{"compound": "amorphous SiO2 surface with an OH density of 4.1 nm⁻²", "system": "reaction O-H* + MoO2Cl2 → O-MoO2Cl* + HCl at a full inhibitor layer of hexamethyldisilazane (bound by SiMe3(NHSiMe3) + H* → SiC3H9* + SiC3H11N; 2.8 per nm²), less one molecule per cell,, surface cell area 1.45 nm², p = 10 Pa", "method": "transition-state theory on optB88-vdW//r2SCAN+rVV10", "remark": "not checked against measurements; one patch of a glass that a learned potential made; the slab has a lower form; with estimated vibrations", "Arrhenius activation energy of the reaction from the adsorbed state (400 °C) [eV]": 0.68, "log10 of the rate constant of the reaction from the adsorbed state in s⁻¹ (400 °C)": 7.2, "log10 of the reverse rate constant in s⁻¹ (400 °C)": 8.8, "Arrhenius activation energy of desorption of the gaseous product (400 °C) [eV]": 0.42, "log10 of the rate constant of desorption of the gaseous product in s⁻¹ (400 °C)": 11.9, "log10 of the reaction probability per collision (400 °C)": -5.3}